First-principles data

a Si vacancy near the Al2O3/Si(001) interface (8.6 Å into the Si from interface 1, the upper (001) face of Si against Al2O3, at a site bonded to 4 Si) was studied in hybrid DFT (HSE06) (remark: one site in one model; shallow levels aren't counted; a nearby site is lower; a lower state of another sort isn't counted; the defect moves or rebonds away from this site), where its ground-state charge state in the p-type limit (E_F at the Si VBM) equals 1 e and its charge state of lowest formation energy at the Si conduction band minimum equals -2 e.
the fluorine–oxygen-vacancy complex in the vicinity of the Si(001)–Si4O5N2 interface (0.6 Å into the Si from interface 2) was studied in DFT (r2SCAN) (remark: one site in one model; shallow levels aren't counted), where its ground-state charge state in the p-type limit (E_F at the Si VBM) equals 1 e and its charge state of lowest formation energy at the Si conduction band minimum equals -1 e.
interstitial hydrogen near the interface between SiO2 and Si(001) (1.2 Å into the Si from interface 1, bonded to 2 Si at charge +1, bonded to 1 Si at charge -1) was studied in TASK (remark: one site in one model; shallow levels aren't counted), where its ground-state charge state in the p-type limit (E_F at the Si VBM) equals 1 e and its charge state of lowest formation energy at the Si conduction band minimum equals -1 e.
Within hybrid DFT (HSE06), an O vacancy near an interface of the ZrO2/SiO2/Si(001) stack (1.7 Å into the amorphous SiO2 from interface 3, the second interface of SiO2 with ZrO2, at a site bonded to 2 Si) (remark: one site in one model; shallow levels aren't counted; includes a wider rearrangement of the stack) is found to have a ground-state charge state in the p-type limit (E_F at the Si VBM) of 2 e and a charge state of lowest formation energy at the Si conduction band minimum of 0.00 e.
a near-interface N vacancy complexed with 2 F atoms at Si2N2O/Si(001) (0.2 Å into the Si from interface 1) was studied in DFT (r2SCAN) (remark: one site in one model; shallow levels aren't counted), where its ground-state charge state in the p-type limit (E_F at the Si VBM) equals 2 e and its charge state of lowest formation energy at the Si conduction band minimum equals 1 e.
a complex of hydrogen with silicon-site phosphorus close to where HfO2 meets (001)-oriented Si (8.5 Å into the Si from interface 1, the upper (001) face of Si against HfO2) was studied in DFT (r2SCAN) (remark: one site in one model; shallow levels aren't counted; the passivant doesn't stay bonded at the defect), where its ground-state charge state in the p-type limit (E_F at the Si VBM) equals 2 e and its charge state of lowest formation energy at the Si conduction band minimum equals 0.00 e.
an B-for-Si substitution at the (Si2O)≡Si• dangling-bond site near HfSiO4 on Si(001) (0.7 Å into the Si from interface 1, the upper (001) face of Si against HfSiO4) was studied in TASK (remark: one site in one model; shallow levels aren't counted; a nearby site is lower; a lower state of another sort isn't counted; includes a wider rearrangement of the stack; the carrier is trapped on other atoms nearby), where its ground-state charge state in the p-type limit (E_F at the Si VBM) equals 1 e and its charge state of lowest formation energy at the Si conduction band minimum equals 0.00 e.